Computed values

| Formula | System | Method | Remark | Harmonic vibrational wavenumber [cm-1] |
|---|---|---|---|---|
| α-gallium(III) nitride | N–Sc defect pair (N_i–Sc_Ga), charge +2, Cs symmetry, local vibrational mode: the 3rd highest of 3, in a phonon gap | HSE06 at r2SCAN's lattice | its lab check passed, but had no case like this | 373 |